| Crystal | Symmetry | Case | Method | Workfunction [eV] |
|---|---|---|---|---|
| Ag3PdF8 (silver palladium fluoride) | R-3m | (01-12) facet, half a plane of Ag termination above F | r2SCAN | 6.5 |
| Sc6CP2Se3 | C2/m | (11-2) facet, Sc termination above Sc4CP2Se3 | r2SCAN | 3.5 |